{"compound": "AlCrTaO6", "space_group": "P42nm", "method": "r2SCAN+U", "abs(m_spin) on Cr (SOC) [μ_B]": 1.77, "total spin magnetization with SOC [μB per formula unit]": 2.00}
{"compound": "RbNpI4", "space_group": "P-1", "method": "r2SCAN+rVV10", "abs(m_spin) on Np (SOC) [μ_B]": 3.70, "total spin magnetization with SOC [μB per formula unit]": 3.89}
{"compound": "tetragonal IrFeMn2", "space_group": "No. 139", "method": "r²SCAN", "abs(m_spin) on Mn (SOC) [μ_B]": 3.51, "abs(m_spin) on Fe (SOC) [μ_B]": 2.59}
{"compound": "Tl3Cu2HgF9", "space_group": "P-3m1", "method": "r²SCAN", "abs(m_spin) on Cu (SOC) [μ_B]": 0.76, "total spin magnetization with SOC [μB per formula unit]": 1.99}
{"compound": "Rb3Y3NpSe8", "space_group": "R-3m", "method": "r2SCAN+rVV10", "abs(m_spin) on Np (SOC) [μ_B]": 2.90}
{"compound": "monoclinic Al2PuCmO6", "space_group": "No. 8", "method": "r²SCAN", "abs(m_spin) on Pu (SOC) [μ_B]": 4.30, "absolute local spin moment on curium including SOC [μ_B]": 6.27, "total spin magnetization with SOC [μB per formula unit]": 1.98}
{"compound": "orthorhombic IrPb2TlO8", "space_group": "No. 65", "method": "r²SCAN", "abs(m_spin) on Ir (SOC) [μ_B]": 0.71}
{"compound": "rhombohedral Cr3MgTl2F12", "space_group": "No. 166", "method": "r2SCAN+U", "abs(m_spin) on Cr (SOC) [μ_B]": 2.67, "total spin magnetization with SOC [μB per formula unit]": 10.00}
{"compound": "monoclinic Pt5Ni", "space_group": "No. 12", "method": "r²SCAN", "abs(m_spin) on Ni (SOC) [μ_B]": 1.19, "abs(m_spin) on Pt (SOC) [μ_B]": 0.22, "total spin magnetization with SOC [μB per formula unit]": 2.22}
{"compound": "orthorhombic NpLiRbS3", "space_group": "No. 63", "method": "r2SCAN+rVV10", "abs(m_spin) on Np (SOC) [μ_B]": 2.77}
{"compound": "rhombohedral NpSc6O12", "space_group": "No. 148", "method": "r²SCAN", "abs(m_spin) on Np (SOC) [μ_B]": 0.93, "total spin magnetization with SOC [μB per formula unit]": 0.94}
{"compound": "orthorhombic USr2O4", "space_group": "No. 55", "method": "r2SCAN+U", "abs(m_spin) on U (SOC) [μ_B]": 1.52}
{"compound": "HgNbI6", "space_group": "C2/m", "method": "r2SCAN+rVV10", "abs(m_spin) on Nb (SOC) [μ_B]": 0.64}
{"compound": "CsAcMo2O7", "space_group": "P4/mmm", "method": "r2SCAN+U", "abs(m_spin) on Mo (SOC) [μ_B]": 0.41}
{"compound": "ThPu2I6", "space_group": "R3m", "method": "r2SCAN+rVV10", "abs(m_spin) on Pu (SOC) [μ_B]": 5.17}
{"compound": "Li2PaGeSe4", "space_group": "P2/m", "method": "r²SCAN", "abs(m_spin) on Pa (SOC) [μ_B]": 0.76, "total spin magnetization with SOC [μB per formula unit]": 0.95}